Computed values

1. Nb2Ru (P-3m1): PBEsol density of states within about 0.2 eV of the Fermi level 0.480 states/eV per atom, shear modulus (Hill average) 96.49 GPa, Young's modulus (Hill average) 254.7 GPa, elastic constant C11 354.9 GPa, elastic constant C12 164.9 GPa, elastic constant C13 184.6 GPa
2. WC-type RuB, +3.6% (11-20) biaxial strain: LAK density of states within about 0.2 eV of the Fermi level 0.296 states/eV per atom, mean Fermi velocity 6.310 10⁵ m/s, energy relative to the unstrained cell 51.97 meV/atom, mean in-plane stress, positive in tension 21.29 GPa